Simulation summary

Formula & Space group & Method & B_0 [GPa] \\
\hline
L21 ScCu₂Ga & - & LDA & 134 \\
Cd₂HgS₂Se & I-4m2, #119 & PET-MAD-S 1.6 (machine-learned potential) & 54 \\